DFT results

With r2SCAN meta-GGA, we obtain for Zn₃Ga₂Te₆ (No. 5) a density of 5.55 g/cm³, an energy above competing phases of 12 meV/atom and a cohesive energy of 2.65 eV/atom.

Calculations on K₂Cu₈S₇ (No. 44) with r2SCAN meta-GGA yield a density of 4.43 g/cm³, an energy above competing phases of 32 meV/atom, a cohesive energy of 3.64 eV/atom and a states at Fermi level of 0.62 per eV per atom.

With r2SCAN meta-GGA, we obtain for CsCr3O8 (C2/m) a density of 3.48 g/cm³, an energy above competing phases of -31 meV/atom and a cohesive energy of 4.90 eV/atom.

Calculations on Ti₃Cd₄C₂ (No. 166) (ISPIN = 1) with r2SCAN meta-GGA yield a density of 7.19 g/cm³, a cohesive energy of 4.28 eV/atom and a states at Fermi level of 0.28 per eV per atom.